Simulation summary

compound, system, functional, remark, quadrupole coupling C_Q of ⁷¹Ga [MHz], field-gradient asymmetry η
a-InGaZnO4 (cooling rate 3 K/ps), "Ga atom (bonded to 4 O; 3.04 Å from the defect) at interstitial H (charge +1; as a hydroxyl; nearest metals Ga at 2.3 Å, Ga at 2.4 Å, In at 2.6 Å, Ga at 3.0 Å and Ga at 3.0 Å)", r²SCAN, such values missed their lab check; a learned potential made the glass, -15.7, 0.37